| Crystal | Symmetry | System | Functional | Result |
|---|---|---|---|---|
| GaAlO3 | R3c, no. 161 | +1.5% biaxial strain in the (10-10) plane, other dimensions held | PBEsol | E_strained − E_unstrained 6.139 meV per atom; average in-plane normal stress (+ tensile, − compressive) 7.449 GPa |
| ordered In0.5Ga1.5O3 | Cm, no. 8 | -3% uniaxial strain along [100] | GFN1-xTB (tight binding) | E_strained − E_unstrained 4.155 meV per atom; uniaxial stress (tension positive) -3.708 GPa |
| WMoS2Se2 | P-6m2, no. 187 | +1% uniaxial strain along [1-100] | PBE+D3(BJ) | E_strained − E_unstrained 1.173 meV per atom; uniaxial stress (tension positive) 2.011 GPa |
| Zr2Rh | I4/mcm, no. 140 | -2.25% biaxial strain in the (001) plane, other dimensions held | PET-OMat-S (machine-learned potential) | E_strained − E_unstrained 16.50 meV per atom; average in-plane normal stress (+ tensile, − compressive) -6.258 GPa |
| Fe3CoNi2 | C2/m, no. 12 | +1% biaxial strain in the (001) plane | EAM (force field) | E_strained − E_unstrained 0.733 meV per atom; average in-plane normal stress (+ tensile, − compressive) 0.877 GPa |
| SnBiInTe4 | - | nanosheet, +1.5% biaxial strain in its plane | MACE-MPA-0 (machine-learned potential) | E_strained − E_unstrained 2.696 meV per atom; mean normal membrane stress (tension positive) 1.163 N/m |
| InGaN2 | P-4m2 | +1% uniaxial strain along [110] | PBEsol | E_strained − E_unstrained 0.498 meV per atom; uniaxial stress (tension positive) 1.201 GPa |
| rock-salt LiCl | Fm-3m | +2% biaxial strain in the (110) plane | LDA | E_strained − E_unstrained 3.214 meV per atom; average in-plane normal stress (+ tensile, − compressive) 1.629 GPa |